Calculated properties

[r²SCAN] Sc6RuPd5 (Cmmm): Sc–Ru nearest-neighbor distance = 2.79 Å, Sc–Pd nearest-neighbor distance = 2.81 Å